low-cristobalite SiO2(101) (single-silanol coverage: 4.9 nm⁻²), loss peak (mostly the C-H stretch of CH bonded to two C and Hf) in the infrared difference spectrum (after less before, reacting groups only, field normal to the surface, 20 cm-1 line width) of the step O-Hf(C5H5)2Cl* + H2O → O-Hf(C5H5)2(OH)* + HCl (earlier: HfCp2Cl2 binds at O-H and loses Cl as HCl), simulation cell of 1.6 nm² by r2SCAN+rVV10 (remark: such values missed their lab check in r2SCAN+rVV10; the product may have lower forms) -> harmonic vibrational wavenumber ν̃ 3266 cm⁻¹